First-principles data

cubic InZnAgLa (F-43m, #216) by r²SCAN -> nearest-neighbour Ag–In distance 3.09 Å, nearest-neighbour La–Ag distance 3.09 Å, nearest-neighbour La–Zn distance 3.09 Å
TlSrAlF6 (Imma) by r²SCAN -> nearest-neighbour Al–F distance 1.78 Å, nearest-neighbour Sr–F distance 2.36 Å, nearest-neighbour Tl–F distance 2.74 Å
Ruddlesden–Popper Al2Nd2SrO7 by r²SCAN -> nearest-neighbour Al–O distance 1.85 Å, nearest-neighbour Nd–O distance 2.38 Å, nearest-neighbour Sr–O distance 2.63 Å
orthorhombic Ba3Sb4 (Fdd2, #43) by r²SCAN+rVV10 -> nearest-neighbour spacing d(Sb–Sb) 2.84 Å, nearest-neighbour Ba–Sb distance 3.53 Å